DFT results

We ran RPBE ΔSCF on r²SCAN+rVV10 geometries on a C atom (bonded to H, 2 C and Co, and to Ru of the surface) of intact adsorbed CoCp2 on Ru(0001) surface with a 1/4 ML p(2×2) oxygen adlayer in hcp hollow sites (adsorbed at a surface density of 0.99 × 10¹⁴ per cm²) (remark: its lab check passed, but had no case like this) and found that its binding energy E_b of the carbon 1s level with respect to the Fermi energy after calibration to one experimental line is 284.90 eV.
When a C atom (in a molecule with no bond to the surface; bonded to H, N and C; one of 2 alike) of intact adsorbed pyridine on hydroxylated α-cristobalite SiO2(101) (single silanols, 4.9 OH/nm²) (adsorbed at a surface density of 0.61 × 10¹⁴ per cm²) is calculated with PBEsol ΔSCF on r²SCAN+rVV10 geometries (remark: its lab check passed, but had no case like this), the C 1s binding energy (referenced to the vacuum level of the adsorbate-free surface, calibrated to one measured line) is 291.45 eV.
We ran r²SCAN ΔSCF on r²SCAN+rVV10 geometries on a C atom (in C3H5O2; bonded to 3 H and C) of reacted EtCOOH (split into C3H5O2 (on Al) and H (on O)) on Al2O3(0001) (α phase, clean surface) (adsorbed at a surface density of 0.73 × 10¹⁴ per cm²) (remark: other products may be lower) and found that its C 1s binding energy (referenced to the vacuum level of the adsorbate-free surface, calibrated to one measured line) is 290.34 eV.